At the r²SCAN ΔSCF on r²SCAN+rVV10 geometries level, a surface Ga atom (bonded to 5 O, and to F of the adsorbate; 1.9 Å below the adsorbate-free surface's top heavy atom; Ga-O 1.88 to 2.07 Å, Ga-adsorbate F 2.14 Å) beside intact adsorbed MoF6 on hydroxylated β-Ga2O3(010), with 5.8 terminal OH and 5.8 bridging OH per nm² (coverage 0.73 per nm²) (remark: its lab check passed, but had no case like this; its calibration, in a metal, may not carry over; at best metastable, as a reacted form is lower; a bond of the surface opens) shows a binding energy Eb of the gallium 2p3/2 level with respect to the vacuum level of the surface without adsorbates (calibrated to one measured line) of 1122.59 eV.